Compound	Space group	Method	Result
HO-Si(NH)-CH2-Si-OH dimer configuration at an applied strain of +0.5%	-	DFT-PBE	energy cost of strain and steric crowding 1.04 eV per dimer
rhombohedral Ag4BaS3	R-3c	DFT-HSE06	theoretical smallest direct band-gap energy Eg,dir 2.13 eV